Calculated properties

InSbTe3, neutral missing antimony atom (v_Sb) in a sheet, simulation box of 20 atoms by r2SCAN (remark: doubtful) -> work function 5.13 eV
Ta2LuLaO8 in C2, neutral tantalum self-interstitial (Ta_i), simulation box of 24 atoms by PBEsol -> largest shift of a host atom 0.335 Å
AlGa4In3N8 in Pm, carbon on the nitrogen site (C_N) (site 4 of 8), C doping level: 6.25% by LDA -> calculated widest gap near the Fermi level 0.662 eV, calculated gap between filled and empty levels 0.000 eV
HfGeO4 (010) in Cmmm, 13.4 Å thick by PBE -> surface energy 1.02 J/m2
SnMg2GeO6 in R3, bismuth on the tin site (Bi_Sn), 1 in every 4 substituted by AM05 -> net spin moment of the cell 0.936 μB, largest spin moment on one atom 0.150 μB
Hf2ZrTiS8 in P2/m by r²SCAN+D3(BJ) -> hole mass (harmonic mean over directions) 0.739 m_e
η2-AlCu in C2/m by PBE -> density of states within about 0.2 eV of the Fermi level 0.216 states/eV per atom
NbBaO3 in P63/mmc, lanthanum on the barium site (La_Ba) (site 1 of 2), 1 in every 6 substituted by revTPSS (remark: doubtful: it includes the strain energy of another functional's geometry) -> substitution energy 0.05 eV
lacunar spinel Ta4GaSe8, neutral tantalum self-interstitial (Ta_i), 26-atom host supercell, chemical potentials taken from the elemental phases by PBEsol -> defect formation energy 2.11 eV
Ni8CoFe3 in P2/m, neutral missing nickel atom (v_Ni) (site 5 of 5), simulation box of 24 atoms by LDA -> mean outward shift of the defect site's first shell of neighbours -0.029 Å, largest shift of a host atom 0.075 Å
Be2Si2AsP3 in Pm by vdW-DF-cx -> volume 17.3 Å³/atom
Pt3Ni3Al2 in Pmmm, under +2.4% of biaxial strain in the (001) plane by LDA -> density of states within about 0.4 eV of the Fermi level 0.860 states/eV per atom, largest spin moment on one atom 0.000 μB